First-principles data

At the HSE06 on r2SCAN geometries level, an In atom (bonded to 6 O; 3.91 Å from the defect) at an O vacancy holding one H (charge -1; as H on metal; the missing O was bonded to 2 In and 1 Ga; nearest metals Ga at 1.7 Å, In at 1.8 Å, In at 2.2 Å, Ga at 3.3 Å and Zn at 3.5 Å) in amorphous InGaZnO4 (cooled at 3 K/ps) (remark: such values missed their lab check, which had only other elements; a learned potential made the glass; it may ionize in a larger cell; metals trap two of the electrons, and in HSE06 such forms are almost never as stable as charge +1) shows a QCC C_Q for In-115 of 106 MHz.
At the LAK on r2SCAN geometries level, an In atom (bonded to 6 O; 2.66 Å from the defect) at interstitial H (charge -1; as a hydroxyl; nearest metals In at 2.6 Å, Ga at 2.7 Å, In at 2.7 Å, In at 2.7 Å and In at 2.8 Å) in a-InGaZnO (In:Ga:Zn = 10:1:1) (remark: such values missed their lab check, which had only other elements; a learned potential made the glass; it may ionize in a larger cell; metals trap two of the electrons, and in HSE06 such forms are almost never as stable as charge +1) shows a QCC C_Q for In-115 of 201 MHz.
According to r2SCAN with semicore states, an In atom (bonded to 5 O at 2.06 to 2.23 Å) in a-InGaZnO (In:Ga:Zn = 4:2:3) (quenched structure 6, no defects) (remark: such values missed their lab check, which had only other elements; a learned potential made the glass; the sign means little, as η is near 1) has a QCC C_Q for In-115 of 157 MHz.
At the r2SCAN level, an In atom (bonded to 6 O at 2.16 to 2.30 Å) in In₂O₃ with an amorphous structure (quenched structure 1, no defects) (remark: such values missed their lab check, which had only other elements; a learned potential made the glass) shows a QCC C_Q for In-115 of -126 MHz and an asymmetry parameter of the nuclear quadrupole interaction of 0.71.
At the r2SCAN level, an In atom (with a share of the trapped electrons; neighbours O at 2.14, 2.17, 2.28, 2.37 and 2.40 Å; nearest metal In at 2.81 Å; 2.97 Å from the defect) at interstitial H (charge -1; as a hydroxyl; nearest metals Zn at 2.3 Å, Zn at 2.4 Å, Ga at 2.5 Å, In at 2.7 Å and In at 3.0 Å) in a-InGaZnO (In:Ga:Zn = 1:2:1) (remark: such values missed their lab check, which had only other elements; a learned potential made the glass; metals trap two of the electrons, and in HSE06 such forms are almost never as stable as charge +1) shows a QCC C_Q for In-115 of -259 MHz and an asymmetry parameter of the nuclear quadrupole interaction of 0.72.
According to LAK on r2SCAN geometries, an In atom (bonded to 6 O; to 5 O without the defect; 3.56 Å from the defect) at an O vacancy holding one H (charge -1; as H on metal; the missing O was bonded to 3 In; nearest metals In at 1.9 Å, In at 2.2 Å, In at 2.4 Å, In at 2.5 Å and Ga at 3.6 Å) in a-InGaZnO (In:Ga:Zn = 5:1:6) (remark: such values missed their lab check, which had only other elements; a learned potential made the glass; it may ionize in a larger cell; metals trap two of the electrons, and in HSE06 such forms are almost never as stable as charge +1; includes a lasting rearrangement of the glass) has a QCC C_Q for In-115 of -123 MHz.
At the HSE06 on r2SCAN geometries level, an In atom (bonded to 5 O; 2.85 Å from the defect) at interstitial H (charge +1; as a hydroxyl; nearest metals Zn at 2.3 Å, Zn at 2.3 Å, Zn at 2.5 Å, In at 2.6 Å and In at 2.7 Å) in a-InGaZnO (In:Ga:Zn = 3:1:2) (remark: such values missed their lab check, which had only other elements; a learned potential made the glass) shows a QCC C_Q for In-115 of -160 MHz.
According to HSE06 on r2SCAN geometries, an In atom (bonded to 6 O; 2.04 Å from the defect) at an O vacancy (charge +2; the missing O was bonded to 1 In and 3 Ga; nearest metals In at 2.0 Å, Ga at 2.3 Å, Ga at 2.5 Å, Ga at 2.6 Å and Ga at 2.9 Å) in amorphous indium gallium oxide with an atomic In:Ga ratio of 1:1 (remark: such values missed their lab check, which had only other elements; a learned potential made the glass) has a QCC C_Q for In-115 of -224 MHz.
According to r2SCAN with semicore states, an In atom (bonded to 4 O at 2.04 to 2.11 Å) in a-InGaZnO (In:Ga:Zn = 2:1:1) (quenched structure 7, no defects) (remark: such values missed their lab check, which had only other elements; a learned potential made the glass; the sign means little, as η is near 1) has a QCC C_Q for In-115 of 231 MHz.
According to r2SCAN, an In atom (bonded to 6 O; 3.89 Å from the defect) at an O vacancy holding one H (charge -1; as H on metal; the missing O was bonded to 2 In and 2 Ga; nearest metals Ga at 2.0 Å, In at 2.2 Å, In at 2.4 Å, Ga at 2.5 Å and Ga at 3.3 Å) in amorphous In-Ga oxide (In:Ga = 3:1) (remark: such values missed their lab check, which had only other elements; a learned potential made the glass; it may ionize in a larger cell; metals trap two of the electrons, and in HSE06 such forms are almost never as stable as charge +1; includes a lasting rearrangement of the glass) has a QCC C_Q for In-115 of 132 MHz and an asymmetry parameter of the nuclear quadrupole interaction of 0.51.
At the HSE06 on r2SCAN geometries level, an In atom (bonded to 5 O; 2.82 Å from the defect) at an O vacancy (charge +2; the missing O was bonded to 2 In and 1 Zn; nearest metals In at 2.3 Å, In at 2.4 Å, Zn at 2.8 Å, In at 2.8 Å and In at 3.1 Å) in a-InGaZnO (In:Ga:Zn = 2:1:2) (remark: such values missed their lab check, which had only other elements; a learned potential made the glass) shows a QCC C_Q for In-115 of 132 MHz.
According to HSE06 on r2SCAN geometries, an In atom (bonded to 5 O; 2.82 Å from the defect) at an O vacancy holding two H (charge +2; as one H on metal and a hydroxyl; the missing O was bonded to 3 In and 1 Ga; nearest metals Ga at 1.8 Å, In at 2.3 Å, In at 2.3 Å, In at 2.3 Å and In at 3.5 Å) in a-InGaZnO (In:Ga:Zn = 5:1:3) (remark: such values missed their lab check, which had only other elements; a learned potential made the glass) has a QCC C_Q for In-115 of -271 MHz.
At the LAK on r2SCAN geometries level, an In atom (bonded to 5 O at 2.04 to 2.18 Å) in amorphous In-Zn oxide (In:Zn = 2:1) (defect-free, quenched sample 1) (remark: such values missed their lab check, which had only other elements; a learned potential made the glass) shows a QCC C_Q for In-115 of 273 MHz.
According to r2SCAN with semicore states, an In atom (bonded to 6 O at 2.02 to 2.47 Å) in a-InGaZnO (In:Ga:Zn = 3:1:1) (quenched structure 1, no defects) (remark: such values missed their lab check, which had only other elements; a learned potential made the glass) has a QCC C_Q for In-115 of -425 MHz.
According to HSE06 on r2SCAN geometries, an In atom (bonded to 5 O; 3.50 Å from the defect) at interstitial H (charge -1; as a hydroxyl; nearest metals Zn at 2.4 Å, Zn at 2.5 Å, In at 2.7 Å, Zn at 2.8 Å and Zn at 3.3 Å) in a-InGaZnO (In:Ga:Zn = 1:1:2) (remark: such values missed their lab check, which had only other elements; a learned potential made the glass; metals trap two of the electrons, and in HSE06 such forms are almost never as stable as charge +1; includes a lasting rearrangement of the glass) has a QCC C_Q for In-115 of 283 MHz.
At the r2SCAN level, an In atom (bonded to 6 O; 3.82 Å from the defect) at interstitial H (charge -1; as H on metal; nearest metals In at 1.9 Å, In at 2.0 Å, Ga at 2.8 Å, Ga at 3.0 Å and In at 3.5 Å) in amorphous In-Ga-Zn oxide (In:Ga:Zn = 3:2:1) (remark: such values missed their lab check, which had only other elements; a learned potential made the glass; the structure isn't a minimum in HSE06; usually not the lowest form at this charge) shows a QCC C_Q for In-115 of -168 MHz and an asymmetry parameter of the nuclear quadrupole interaction of 0.61.
According to LAK on r2SCAN geometries, an In atom (bonded to 6 O at 2.11 to 2.38 Å) in amorphous In-Ga oxide (In:Ga = 1:2) (defect-free, quenched sample 2) (remark: such values missed their lab check, which had only other elements; a learned potential made the glass; the sign means little, as η is near 1) has a QCC C_Q for In-115 of 163 MHz.
At the r2SCAN with semicore states level, an In atom (bonded to 6 O at 2.11 to 2.36 Å) in amorphous indium zinc oxide with an atomic In:Zn ratio of 1:1 (quenched structure 3, no defects) (remark: such values missed their lab check, which had only other elements; a learned potential made the glass) shows a QCC C_Q for In-115 of 229 MHz.
According to HSE06 on r2SCAN geometries, an In atom (bonded to 7 O; to 6 O without the defect; 2.63 Å from the defect) at interstitial H (charge -1; as a hydroxyl; nearest metals Zn at 2.4 Å, Zn at 2.5 Å, Zn at 2.5 Å, Zn at 2.5 Å and Zn at 2.6 Å) in amorphous In-Zn oxide (In:Zn = 1:5) (remark: such values missed their lab check, which had only other elements; a learned potential made the glass; it may ionize in a larger cell; metals trap two of the electrons, and in HSE06 such forms are almost never as stable as charge +1; the sign means little, as η is near 1) has a QCC C_Q for In-115 of -124 MHz.
At the LAK on r2SCAN geometries level, an In atom (bonded to 5 O at 2.04 to 2.22 Å) in amorphous In-Ga-Zn oxide (In:Ga:Zn = 1:4:1) (defect-free, quenched sample 2) (remark: such values missed their lab check, which had only other elements; a learned potential made the glass) shows a QCC C_Q for In-115 of -258 MHz.
According to HSE06 on r2SCAN geometries, an In atom (bonded to 5 O; to 4 O without the defect; 2.75 Å from the defect) at interstitial H (charge +1; as a hydroxyl; nearest metals In at 2.7 Å, In at 2.8 Å, In at 2.9 Å, In at 3.0 Å and In at 3.1 Å) in a-InGaZnO (In:Ga:Zn = 4:1:1) (remark: such values missed their lab check, which had only other elements; a learned potential made the glass; includes a lasting rearrangement of the glass) has a QCC C_Q for In-115 of 173 MHz.